amorphous In-Ga-Zn oxide (In:Ga:Zn = 1:2:1), H atom (of a hydroxyl; nearest O at 0.970 and 2.34 Å; its O has Ga at 2.05 Å (which has 4 O), Zn at 2.07 Å (4 O), In at 2.28 Å (5 O)) at interstitial H (charge -1; as a hydroxyl; nearest metals Ga at 2.3 Å, Zn at 2.3 Å, In at 2.6 Å, Ga at 2.8 Å and Ga at 3.0 Å) by r2SCAN meta-GGA (remark: such values missed their lab check, which had only other elements; a learned potential made the glass; it may ionize in a larger cell; metals trap two of the electrons, and in HSE06 such forms are almost never as stable as charge +1) -> quadrupole coupling C_Q of ²H 0.289 MHz, field-gradient asymmetry η 0.04
indium gallium oxide (amorphous, 3 In per 1 Ga), H atom (neighbours Ga at 1.58 Å (which has 3 O), In at 2.20 Å (5 O); nearest O at 2.50 and 2.71 Å) at an O vacancy holding two H (charge +2; as one H on metal and a hydroxyl; the missing O was bonded to 1 In and 2 Ga; nearest metals Ga at 1.7 Å, Ga at 2.2 Å, In at 2.4 Å, In at 3.2 Å and Ga at 3.4 Å) by LAK on r²SCAN geometries (remark: such values missed their lab check, which had only other elements; a learned potential made the glass; includes a lasting rearrangement of the glass) -> quadrupole coupling C_Q of ²H 0.073 MHz, field-gradient asymmetry η 0.11
InGaZnO4 quenched into the amorphous state at 270 K ps⁻¹, H atom (neighbours Zn at 1.67 Å (which has 4 O), Zn at 1.71 Å (4 O); nearest O at 2.46 and 2.60 Å) at interstitial H (charge -1; as H on metal; nearest metals Zn at 1.7 Å, Zn at 1.7 Å, Zn at 2.4 Å, Zn at 2.5 Å and Zn at 3.0 Å) by HSE06 on r²SCAN geometries (remark: such values missed their lab check, which had only other elements; a learned potential made the glass; usually not the lowest form at this charge; the sign means little, as η is near 1) -> quadrupole coupling C_Q of ²H -0.037 MHz, field-gradient asymmetry η 0.91
amorphous In-Ga-Zn oxide (In:Ga:Zn = 1:1:2), H atom (neighbours Zn at 1.70 Å (which has 3 O), In at 1.85 Å (5 O); nearest O at 2.60 and 2.61 Å; H at 2.23 Å) at an O vacancy holding two H (charge 0; as two H on metals; the missing O was bonded to 2 In and 2 Zn; nearest metals Zn at 2.1 Å, Zn at 2.2 Å, In at 2.2 Å, In at 2.5 Å and Zn at 3.5 Å) by LAK on r²SCAN geometries (remark: such values missed their lab check, which had only other elements; a learned potential made the glass) -> quadrupole coupling C_Q of ²H 0.070 MHz, field-gradient asymmetry η 0.18
amorphous phase of In-Ga-Zn-O with 2:1:3 cation stoichiometry, H atom (neighbours Ga at 1.59 Å (which has 3 O), Zn at 1.81 Å (3 O), In at 2.39 Å (4 O); nearest O at 2.58 and 2.65 Å) at an O vacancy holding one H (charge -1; as H on metal; the missing O was bonded to 1 In, 1 Ga and 2 Zn; nearest metals In at 1.9 Å, Ga at 1.9 Å, Zn at 2.4 Å, Zn at 2.4 Å and Zn at 3.4 Å) by LAK on r²SCAN geometries (remark: such values missed their lab check, which had only other elements; a learned potential made the glass; it may ionize in a larger cell; metals trap two of the electrons, and in HSE06 such forms are almost never as stable as charge +1) -> quadrupole coupling C_Q of ²H 0.078 MHz, field-gradient asymmetry η 0.39
amorphous phase of In-Ga-Zn-O with 2:1:2 cation stoichiometry, H atom (neighbours In at 1.70 Å (which has 4 O), In at 2.11 Å (5 O); nearest O at 2.26 and 2.40 Å) at an O vacancy holding one H (charge -1; as H on metal; the missing O was bonded to 3 In and 1 Ga; nearest metals Ga at 1.6 Å, In at 2.2 Å, In at 2.4 Å, In at 2.5 Å and Ga at 3.4 Å) by HSE06 on r²SCAN geometries (remark: such values missed their lab check, which had only other elements; a learned potential made the glass; it may ionize in a larger cell; metals trap two of the electrons, and in HSE06 such forms are almost never as stable as charge +1; includes a lasting rearrangement of the glass) -> quadrupole coupling C_Q of ²H 0.072 MHz, field-gradient asymmetry η 0.15
indium gallium oxide (amorphous, 1 In per 1 Ga), H atom (of a hydroxyl; nearest O at 0.979 and 1.97 Å; its O has In at 2.13 Å (which has 5 O), In at 2.26 Å (6 O), In at 2.56 Å (6 O)) at interstitial H (charge -1; as a hydroxyl; nearest metals In at 2.7 Å, In at 2.7 Å, Ga at 2.9 Å, In at 3.0 Å and In at 3.0 Å) by LAK on r²SCAN geometries (remark: such values missed their lab check, which had only other elements; a learned potential made the glass; metals trap two of the electrons, and in HSE06 such forms are almost never as stable as charge +1) -> quadrupole coupling C_Q of ²H 0.253 MHz, field-gradient asymmetry η 0.04
amorphous phase of In-Ga-Zn-O with 2:2:1 cation stoichiometry, H atom (neighbours In at 1.89 Å (which has 5 O), In at 1.92 Å (5 O); nearest O at 2.62 and 2.69 Å) at interstitial H (charge -1; as H on metal; nearest metals In at 1.9 Å, In at 1.9 Å, Zn at 3.0 Å, Ga at 3.3 Å and In at 3.4 Å) by r2SCAN meta-GGA (remark: such values missed their lab check, which had only other elements; a learned potential made the glass; usually not the lowest form at this charge) -> quadrupole coupling C_Q of ²H 0.060 MHz, field-gradient asymmetry η 0.20
amorphous In-Ga-Zn oxide (In:Ga:Zn = 5:1:3), H atom (of a hydroxyl; nearest O at 1.010 and 1.67 Å; its O has Ga at 1.89 Å (which has 4 O), In at 2.16 Å (6 O)) at interstitial H (charge -1; as a hydroxyl; nearest metals Ga at 2.4 Å, Ga at 2.5 Å, In at 2.6 Å, Zn at 3.0 Å and In at 3.1 Å) by LAK on r²SCAN geometries (remark: such values missed their lab check, which had only other elements; a learned potential made the glass; it may ionize in a larger cell; metals trap two of the electrons, and in HSE06 such forms are almost never as stable as charge +1; includes a lasting rearrangement of the glass) -> quadrupole coupling C_Q of ²H 0.167 MHz, field-gradient asymmetry η 0.14
amorphous phase of In-Ga-Zn-O with 1:1:4 cation stoichiometry, H atom (of a hydroxyl; nearest O at 0.979 and 1.88 Å; its O has Ga at 1.99 Å (which has 5 O), Zn at 2.01 Å (4 O), Zn at 2.18 Å (5 O)) at interstitial H (charge +1; as a hydroxyl; nearest metals Zn at 2.4 Å, Ga at 2.5 Å, Zn at 2.7 Å, Zn at 2.7 Å and Zn at 2.7 Å) by LAK on r²SCAN geometries (remark: such values missed their lab check, which had only other elements; a learned potential made the glass; includes a lasting rearrangement of the glass) -> quadrupole coupling C_Q of ²H 0.250 MHz, field-gradient asymmetry η 0.01
amorphous phase of In-Ga-Zn-O with 4:1:1 cation stoichiometry, H atom (neighbours In at 2.02 Å (which has 5 O), In at 2.14 Å (5 O), In at 2.30 Å (5 O); nearest O at 2.47 and 2.59 Å) at an O vacancy holding one H (charge +1; as H on metal; the missing O was bonded to 3 In and 1 Ga; nearest metals In at 2.2 Å, In at 2.2 Å, In at 2.3 Å, Ga at 2.4 Å and In at 3.1 Å) by r2SCAN meta-GGA (remark: such values missed their lab check, which had only other elements; a learned potential made the glass) -> quadrupole coupling C_Q of ²H 0.024 MHz, field-gradient asymmetry η 0.52
a-In2O3, H atom (neighbours In at 1.84 Å (which has 5 O), In at 2.20 Å (3 O); nearest O at 2.62 and 2.73 Å) at an O vacancy holding two H (charge 0; as two H on metals; the missing O was bonded to 4 In; nearest metals In at 2.0 Å, In at 2.1 Å, In at 2.9 Å, In at 3.2 Å and In at 3.6 Å) by HSE06 on r²SCAN geometries (remark: such values missed their lab check, which had only other elements; a learned potential made the glass; the structure isn't a minimum in HSE06) -> quadrupole coupling C_Q of ²H 0.046 MHz, field-gradient asymmetry η 0.26